When the Zr(Ga) defect in zincblende gallium phosphide (F-43m, cubic) (charge state +1, free-carrier scattering neglected, defect concentration 1 × 10²⁰ cm⁻³) is calculated with r2SCAN + T-matrix and Boltzmann transport (remark: this method missed its lab check on dopants that give free carriers; the defect's scattering is probably a little low), the lattice thermal conductivity at 300 K (with only the defect's force-constant change) is 41.1 W/(m K).